Computed values

elementary step MoCl$_2$* + * → MoCl* + Cl* on Mo(110) / harmonic transition-state theory on rev-vdW-DF2 (remark: this method missed its lab check on barriers) / log10 k$_{fwd}$ (s⁻¹) at 200 °C: 8.8 / log10 k$_{fwd}$ (s⁻¹) at 300 °C: 9.5 / log10 k$_{fwd}$ (s⁻¹) at 400 °C: 10.0 / base-10 logarithm of the per-site reverse rate constant in s⁻¹ at 300 °C and unit coverages: 9.9
wurtzite GaN with 16.7% La on the cation sublattice, (0001) film at +2% biaxial strain, one quasi-random Ga40La8N48 cell / r2SCAN+rVV10 (remark: this method missed its lab check) / basal-plane high-frequency permittivity ε$_∞$,11, 3 ∥ c: 6.36 / ε$_∞$ parallel to c: 6.30
the gas-phase ion-pair formation e⁻ + Mg(NEtMe)(OH) → Mg(OH)⁻ + NEtMe⁺ (rearranged) + e⁻ / CCSD(T)//ωB97X-D3(BJ) (remark: not checked against measurements) / thermochemical onset at 0 K: 7.07 eV
zincblende Ge$_{0.5}$Si$_{0.5}$, oxygen interstitial (O$_{\mathrm{i}}$), ordered model, neutral, 1e20 defects/cm³ / r2SCAN + T-matrix and Boltzmann transport (remark: this method missed its lab check; the real, disordered material conducts heat much less well; rough, as an atom is too loosely held to be harmonic) / lattice thermal conductivity at 300 K with a boundary scattering length of 20 nm: 8.45 W m-1 K-1 / lattice thermal conductivity at 300 K with a boundary scattering length of 100 nm: 18.8 W m-1 K-1 / lattice thermal conductivity at 300 K with a boundary scattering length of 1000 nm: 36.8 W m-1 K-1
Cu (space group Fm$\bar{3}$m), one argon atom captured by a single vacancy, Ar next to 12 Cu, including the vacancy's formation, Ar taken from Ar gas / RPBE on rescaled r2SCAN geometries (remark: not checked against measurements) / solution energy E$_{sol}$ excluding zero-point energy: 5.82 eV / solution energy including r2SCAN zero-point energy: 5.85 eV
non-crystalline InGaZnO$_4$ formed by cooling at 3 kelvin per picosecond, Zn atom (neighbours O at 1.94, 1.96, 2.11, 2.18 and 2.39 Å; nearest metal Ga at 2.87 Å; 2.77 Å from the defect) at interstitial H (charge 0; as H on metal; nearest metals Zn at 1.8 Å, Zn at 1.9 Å, Ga at 2.5 Å, Zn at 2.8 Å and Ga at 3.2 Å) / LAK on r2SCAN geometries (remark: a learned potential made the glass; the structure isn't a minimum in HSE06; this form is never the stable one in HSE06) / site-projected s spin magnetisation (PAW sphere): -0.002 electrons / p-orbital spin population in the atom's PAW sphere: -0.003 electrons / local d spin magnetization in the PAW sphere: 0.000 electrons
Al self-diffusion along the symmetric Σ5 [001] tilt boundary with (210) boundary plane in fcc Al / DFT (PBEsol) (remark: the same calculation in r2SCAN missed its lab check; may depend on the cell's width) / change in diffusion activation energy from bulk to boundary (direction of lowest activation energy): -0.88 eV
vacant O site near the boundary between non-crystalline HfO$_2$ and non-crystalline InGa$_3$Zn$_2$O$_8$, 6.3 Å into the amorphous InGa3Zn2O8 from interface 2, at a site bonded to 3 Ga + 1 Zn / HSE06 hybrid DFT (remark: one site in one model; one charge is only metastable; the glass itself may hold the carrier; a nearby site is lower; a lower state of another sort isn't counted; a lower structure may be missing; this method missed its lab check; includes rebonding) / energy of the vertical +1 → +2 charge transition level measured from the valence band edge of amorphous InGa$_3$Zn$_2$O$_8$: 0.57 eV / structural relaxation energy after vertical charging, q = +1 to q = +2: 2.32 eV / mass-weighted structural difference between the equilibrium geometries in charge states +2 and +1: 22.9 amu^½ Å
reaction SiHCl* → SiCl* + H* on Si-terminated ZrSi2(021) (axes c < a < b) / RPBE//rev-vdW-DF2 (remark: the barrier may be too low, as DFT didn't follow the whole path) / forward barrier E$_a$,fwd, referenced to the adsorbed reactant: 0.17 eV
amorphous Si$_3$N$_4$, surface groups: 4.3 NH$_2$/nm² + 4.3 NH/nm², reaction Ru(chd)(CO)3 → Ru(chd)(CO)2* + CO (Ru(chd)(CO)3 = tricarbonyl(1,3-cyclohexadiene)ruthenium) at a full inhibitor layer of butanal (bound by butanal → C4H8O*; 0.9 per nm²), 1.16 nm² cell, gas at 10 Pa / transition-state theory on optB88-vdW//r2SCAN+rVV10 (remark: not checked against measurements; its edge-sharing tetrahedra may be unusually reactive; one patch of a glass that a learned potential made; the slab has a lower form; with estimated vibrations) / E$_a$ for desorption of the gaseous product (Arrhenius, 250 °C): 0.18 eV / base-10 logarithm of the product desorption rate constant in s⁻¹ at 250 °C: 12.3
amorphous Si2N2O, reaction Si-O + H2O → Si-OH + H-O of one molecule with one Si-O bond, at one 1.64 Å bond picked as typical, with the attacked Si bonded to 1 O and 3 N, and the leaving O to 2 Si at an angle of 114° to the bond / r2SCAN on r2SCAN+rVV10 geometries (remark: the same calculation in r2SCAN+rVV10 missed its lab check on reaction energies; a learned potential made the glass; other bonds change too; the attacked bond doesn't fully break) / E(product) − E(empty glass) − E(free molecule): 1.49 eV
zincblende InP (space group F$\bar{4}$3m), magnesium dopant on an indium site (Mg$_{\mathrm{In}}$), charge -1, no free-carrier scattering, 1e20 defects/cm³ / r2SCAN + T-matrix and Boltzmann transport (remark: this method missed its lab check on dopants that give free carriers; the change in the bonds probably reaches beyond the atoms calculated) / mean inverse phonon lifetime at 0.5 THz from the defect mass difference alone: 0.030 ns⁻¹ / mean inverse phonon lifetime at 1 THz from the defect mass difference alone: 0.55 ns⁻¹ / mean inverse phonon lifetime at 1.5 THz from the defect mass difference alone: 3.6 ns⁻¹ / mean inverse phonon lifetime at 2 THz from the defect mass difference alone: 16 ns⁻¹ / mean inverse phonon lifetime at 3 THz from the defect mass difference alone: 91 ns⁻¹
O vacancy near the interface of SiO$_2$ on Si-strained Si$_{0.75}$Ge$_{0.25}$(001), 1.8 Å into the amorphous SiO2 from interface 1, at a site bonded to 2 Si / HSE06 hybrid DFT (remark: one site in one model) / total spin magnetisation in charge state 0: 0.00 μ_B / d$_{min}$(Si–Si) across the vacancy, q = 0: 2.46 Å
copper on Ru sites in the RuAl(110) / Ti-terminated TiN(111) coincidence interface, one solute atom per 1.64 nm², matched at 13:21 surface cells, rotated by 11.3°, TiN strained by 1.7% and -1.2% / RPBE (remark: the same calculation in r2SCAN missed its lab check; an idealized interface, with no sites tried inside the TiN; the conductor would break within itself first) / change in Griffith work of interfacial separation per solute atom (Rice-Wang, negative if embrittling), solute on the RuAl fracture surface: -0.57 eV
the gas-phase dissociation SnH(NMe2)2⁺ → SnH(NMe2)⁺ + NMe2 / ωB97M-V//ωB97X-D3(BJ) (remark: not checked against measurements) / dissociation energy (T = 0 K): 2.37 eV
hexagonal La2O3 (space group P-3m1), C on La's site, charge +3, spin 1, about C1 symmetry, nucleus: La with 7 O at 2.29 to 2.71 Å, 6.38 Å from the atom with the most spin / r2SCAN on HSE06 geometries (remark: a lower, rearranged state exists; not fully relaxed) / spin density integrated over the atom's Voronoi cell: 0.016 electrons
Zn-Zr co-doped wurtzite Al$_{0.75}$Sc$_{0.25}$N with 4.17% Zn and 4.17% Zr on the cation sites, stress-free, one quasi-random Al32Sc12Zr2Zn2N48 cell, single domain / r2SCAN+rVV10 (remark: this method missed its lab check) / piezoelectric strain coefficient d$_{33}$: 17.9 pm/V / piezoelectric strain coefficient d$_{31}$: -6.6 pm/V / piezoelectric strain coefficient d$_{15}$: -3.0 pm/V / clamped-film piezoelectric coefficient d33,f along c: 10.29 pm/V
cyclo[C(CHCH$_3$)CCHCHCH]* → cyclo[C(CHCH$_2$)CCHCHCH]* + H* on Ru(10$\bar{1}$5) / optB88-vdW//rev-vdW-DF2 (remark: not checked against measurements) / ΔE$_{rxn}$ (species adsorbed separately): -0.54 eV
w-AlN with 50% Sc on the cation sublattice, ordered as complete columns parallel to c, stress-free, Al24Sc24N48 cell, single domain / r2SCAN+rVV10 / elastic constant C$_{11}$: 289 GPa / elastic constant C$_{12}$: 164 GPa / elastic constant C$_{13}$: 140 GPa / elastic constant C$_{33}$: 136 GPa / elastic constant C$_{44}$: 111 GPa
BOC(CH3)(CHC(CH3)(O)) adsorbed on Co(0001) / rev-vdW-DF2 (remark: some starts fell apart, so it may be short-lived) / shortest interfacial B–Co bond, adsorbate B to surface Co: 1.96 Å / shortest interfacial C–Co bond, adsorbate C to surface Co: 2.02 Å / shortest interfacial O–Co bond, adsorbate O to surface Co: 1.97 Å / intramolecular B–O bond length of the adsorbed species: 1.36 Å / maximum O-C bond length within the adsorbate: 1.44 Å / maximum C-C bond length within the adsorbate: 1.51 Å
alpha-quartz SiO$_2$ (space group P3$_2$21), arsenic-vacancy pair (As$_{\mathrm{Si}}$–V$_{\mathrm{O}}$), charge -1 / r2SCAN meta-GGA / net Bader charge of one oxygen atom located 2.0 Å from the centre of the defect: -1.42 e / net Bader charge of one silicon atom located 2.1 Å from the centre of the defect: 2.18 e / net Bader charge of one oxygen atom located 2.1 Å from the centre of the defect: -1.42 e / net Bader charge of one oxygen atom located 2.6 Å from the centre of the defect: -1.49 e / net Bader charge of one oxygen atom located 2.9 Å from the centre of the defect: -1.62 e / net Bader charge of one oxygen atom located 3.2 Å from the centre of the defect: -1.63 e
transition state for the gas-phase ligand-exchange reaction Co(CH$_2$CHCH$_2$)(CO)$_3$ + BH$_3$ → CoH(CO)$_3$ + BH$_2$CH$_2$CHCH$_2$, singlet path, step 1 of 2 / ωB97X-D3(BJ) / separation of the boron and carbon atoms between which the reaction forms a bond: 1.86 Å / MBO(B–C) for the bond formed during the reaction: 0.64
V_O + 2 H near the a-Al$_2$O$_3$/a-InGaZnO$_4$ interface, 0.7 Å into the amorphous InGaZnO4 from interface 2 / HISS (remark: one site in one model; a lower structure may be missing; the passivant doesn't stay bonded at the defect; an unsure charge correction; its depth differs with its charge; not checked against measurements) / energy change on passivation, atoms exchanged with H$_2$ molecules, Fermi level at midgap of amorphous InGaZnO$_4$ (negative if exothermic): -4.52 eV
amorphous In-Ga-Zn oxide (In:Ga:Zn = 1:1:4), Zn atom (bonded to 4 O; 3.32 Å from the defect) at an O vacancy holding two H (charge +2; as one H on metal and a hydroxyl; the missing O was bonded to 4 Zn; nearest metals Zn at 2.0 Å, Zn at 2.3 Å, Zn at 2.3 Å, Zn at 2.3 Å and Zn at 3.5 Å) / LAK on r2SCAN geometries (remark: such values missed their lab check; a learned potential made the glass) / ⁶⁷Zn C_Q: 34.5 MHz
the reaction cyclo[C(CHCH3)CHCHCHCH]* → cyclo[C(CCH3)CHCHCHCH]* + H* on Si-terminated CoSi2(111) / rev-vdW-DF2 (remark: this method missed its lab check) / forward barrier E$_a$,fwd, referenced to the adsorbed reactant: 0.79 eV / E$_{TS}$ relative to the gas-phase reactant: -0.88 eV
gaseous Pt(CO)2(CNMe), name: dicarbonyl(methyl isocyanide)platinum / ωB97X-D3(BJ) / shortest central atom–ligand distance d(Pt–C): 1.924 Å / max. central atom-ligand distance d(Pt-C): 2.008 Å / narrowest C–Pt–C angle: 119 deg / θ$_{max}$(C–Pt–C): 123 deg
Ce-substituted Pca2₁ Hf$_{0.5}$Zr$_{0.5}$O$_2$, 3.12% of cation sites, stress-free, one quasi-random Zr16Hf15CeO64 cell, uniform polarization reversal with oxygen crossing the cation planes, through Pbcm / HSE06 on r2SCAN+rVV10 geometries (remark: not checked against measurements) / energy barrier for polarization reversal: 179.3 meV per formula unit
isolated neutral Kr–Ru atom pair, lowest electronic state found, relative to the separate atoms / scalar-relativistic CCSD(T) (remark: not checked against measurements) / interaction potential at an internuclear distance of 1.6 Å: 14.69 eV / interaction potential at an internuclear distance of 1.8 Å: 6.299 eV / interaction potential at an internuclear distance of 2 Å: 2.819 eV / interaction potential at an internuclear distance of 2.4 Å: 0.758 eV / interaction potential at an internuclear distance of 2.6 Å: 0.353 eV / interaction potential at an internuclear distance of 2.8 Å: 0.165 eV
perovskite CaTiO3, (001) film at -3% biaxial strain, space group Pm, pseudocubic axes a ≤ b, single domain at 0 K and fixed strain / r2SCAN+rVV10 with PBEsol's Born charges and ε∞ (remark: this method missed its lab check; the cell is polar, so this may be a frozen ferroelectric's response; r2SCAN+rVV10 overestimates undoped CaTiO3's permittivity) / large-signal out-of-plane permittivity over ±1 MV/cm: 43.6 / field-induced polarization perpendicular to the film at 1 MV/cm, for the stiffer field polarity: 3.34 μC/cm² / stored energy density at an out-of-plane field of 1 MV/cm in the stiffer direction: 1.61 J/cm³
Cl-for-O substitution in amorphous In-Zn oxide with 5 In to every 1 Zn, at an O site originally bonded to In at 2.04 Å, In at 2.11 Å, In at 2.15 Å, Fermi level at the conduction band minimum, against ½Cl2 and ½O2 / HSE06 hybrid DFT (remark: a learned potential made the glass; not checked against measurements; one site in one model) / formation energy at charge +1: 0.76 eV
Re$_3$N (space group P$\bar{6}$m2) / r2SCAN meta-GGA (remark: not checked against measurements) / resistivity–mean free path product for transport along a, constant-λ approximation: 10.4 ×10⁻¹⁶ Ω m² / ρλ along the c axis at constant λ: 6.23 ×10⁻¹⁶ Ω m² / product of bulk resistivity and electron mean free path, averaged over current directions, with constant mean free path: 8.50 ×10⁻¹⁶ Ω m²
W(110) (clean surface), surface W atom (bonded to 10 W, and to C of the adsorbate; 0.1 Å above the adsorbate-free surface's top heavy atom; one of 2 alike) beside the adsorbed product of the step CoCp(CO)2 → Co(C5H5)(CO)* + CO*, coverage 0.88 per nm² / r2SCAN ΔSCF on r2SCAN+rVV10 geometries (remark: its lab check passed, but had no case like this; the product may have lower forms) / Fermi-referenced W 4f7/2 XPS binding energy calibrated to a single measured peak: 31.19 eV / XPS chemical shift of W 4f7/2 from the substrate component: -0.20 eV / initial-state component of the W 4f7/2 binding energy shift with respect to the substrate line: -0.16 eV / screening component of the substrate-referenced tungsten 4f7/2 binding-energy shift: -0.04 eV